BeGeAs₂ in I-42d, No. 122 was studied in DFT-r2SCAN, where its strain ε of the best symmetry-retaining coincidence lattice with Si(001) equals 0.8 %, its area of the smallest cell lattice-matched to silicon (001) to within 2% equals 30 Å², its in-plane strain for the best simple symmetry-conserving match to the silicon (001) substrate equals 0.8 % and its strain ε at the optimal simple lattice match with Si(001) equals 0.8 %.

Within DFT-r2SCAN, Ga₃BAs₄ in I-42m, No. 121 is found to have a strain ε of the best symmetry-retaining coincidence lattice with Si(001) of 0.2 %, an area of the smallest cell lattice-matched to silicon (001) to within 2% of 30 Å², an in-plane strain for the best simple symmetry-conserving match to the silicon (001) substrate of 0.2 % and a strain ε at the optimal simple lattice match with Si(001) of 0.2 %.

Pb₃BiGaZrTi₂O₁₂ in P4₂mc, No. 105 was studied in DFT-r2SCAN, where its strain ε of the best symmetry-retaining coincidence lattice with Si(001) equals 0.8 %, its area of the smallest cell lattice-matched to silicon (001) to within 2% equals 30 Å², its in-plane strain for the best simple symmetry-conserving match to the silicon (001) substrate equals 0.8 % and its strain ε at the optimal simple lattice match with Si(001) equals 0.8 %.

Within DFT-r2SCAN, Na3CuTa4O12 in P42/nmc is found to have a strain ε of the best symmetry-retaining coincidence lattice with Si(001) of 0.2 %, an in-plane strain for the best simple symmetry-conserving match to the silicon (001) substrate of 0.2 % and a strain ε at the optimal simple lattice match with Si(001) of 0.2 %.

Within DFT-r2SCAN, Rb₄Ge₉ in I4mm, No. 107 is found to have a strain ε of the best symmetry-retaining coincidence lattice with Si(001) of 2.2 %, an area of the smallest cell lattice-matched to silicon (001) to within 2% of 222 Å², an in-plane strain for the best simple symmetry-conserving match to the silicon (001) substrate of 2.2 % and a strain ε at the optimal simple lattice match with Si(001) of 2.2 %.

LaYScAlO6 in P42/n was studied in DFT-r2SCAN, where its strain ε of the best symmetry-retaining coincidence lattice with Si(001) equals 0.9 %, its area of the smallest cell lattice-matched to silicon (001) to within 2% equals 59 Å², its in-plane strain for the best simple symmetry-conserving match to the silicon (001) substrate equals 0.9 % and its strain ε at the optimal simple lattice match with Si(001) equals 0.9 %.

Within DFT-r2SCAN, Be₂Ga₅Si₂BAs₁₀ in I-4, No. 82 is found to have a strain ε of the best symmetry-retaining coincidence lattice with Si(001) of 0.0 %, an area of the smallest cell lattice-matched to silicon (001) to within 2% of 30 Å², an in-plane strain for the best simple symmetry-conserving match to the silicon (001) substrate of 0.0 % and a strain ε at the optimal simple lattice match with Si(001) of 0.0 %.

Ca₂Pb₂ZrTi₃O₁₂ in P4, No. 75 was studied in DFT-r2SCAN, where its strain ε of the best symmetry-retaining coincidence lattice with Si(001) equals 1.2 %, its area of the smallest cell lattice-matched to silicon (001) to within 2% equals 30 Å², its in-plane strain for the best simple symmetry-conserving match to the silicon (001) substrate equals 1.2 % and its strain ε at the optimal simple lattice match with Si(001) equals 1.2 %.